MoSi2 [I4/mmm], antisite disorder, long-range order parameter 0.76, where 1 is ordered and 0 random, begun with parallel moments by LDA on PBEsol geometries (remark: relaxed without spin) -> magnetic moment magnitude averaged over atoms 0.00 μ_B, maximum magnitude of the on-site magnetic moment 0.00 μ_B
Mo [Im-3m], randomly placed Cr atoms on Mo sites, 6.0 per 100 lattice sites, begun with parallel moments by r2SCAN on PBEsol geometries (remark: some moments ended antiparallel, which may not be the lowest order; this functional tends to overestimate metals' moments) -> magnetic moment magnitude averaged over atoms 0.03 μ_B, maximum magnitude of the on-site magnetic moment 0.67 μ_B
Ru2Al3 [I4/mmm], antisite disorder, long-range order parameter 0.50, where 1 is ordered and 0 random, begun with parallel moments by r2SCAN on PBEsol geometries (remark: a cell changed shape, which a film might not allow; this functional tends to overestimate metals' moments; relaxed without spin) -> magnetic moment magnitude averaged over atoms 0.01 μ_B, maximum magnitude of the on-site magnetic moment 0.85 μ_B